Calculations on Ni incorporated on the Ti sublattice in anatase titanium(IV) oxide (I41/amd, No. 141) (charge +1, spin 1/2, about Cs symmetry, nucleus: Ti with 6 O at 1.93 to 1.98 Å, 5.55 Å from the atom with the most spin) with PBEsol on HSE06 geometries (remark: not checked against measurements; a lower, rearranged state exists) yield a quadrupole coupling constant eQV_zz/h for titanium-47 of 7.45 MHz.
With PBEsol on HSE06 geometries, we obtain for the Ti-Hf pair (Ti_Zr–Hf_Zr) in monoclinic zirconium oxide (charge -1, spin 1/2, about C1 symmetry, nucleus: Ti with 7 O at 2.03 to 2.34 Å, part of the defect and with the most spin) (remark: not checked against measurements) a quadrupole coupling constant eQV_zz/h for titanium-47 of 53.4 MHz.
Calculations on vanadium incorporated on the Ti sublattice in tetragonal strontium titanium oxide (charge -1, spin 1, about C1 symmetry, nucleus: Ti with 6 O at 1.84 to 2.04 Å, 3.85 Å from the atom with the most spin) with PBEsol on HSE06 geometries (remark: not checked against measurements; some of the distortion may be the host's own) yield a quadrupole coupling constant eQV_zz/h for titanium-47 of -10.0 MHz.
With r2SCAN on HSE06 geometries, we obtain for Ti on Ga's site next to a vacancy of Ga in beta-Ga2O3 (C2/m) (charge +1, spin 1/2, on the Ga site with 4 O at a mean 1.84 Å and the Ga site with 4 O at a mean 1.84 Å, about C2 symmetry, nucleus: Ti with 6 O at 1.86 to 2.05 Å, part of the defect, 3.67 Å from the atom with the most spin) (remark: not checked against measurements; the ground state is unsure; may be spin-contaminated) a quadrupole coupling constant eQV_zz/h for titanium-47 of 18.0 MHz.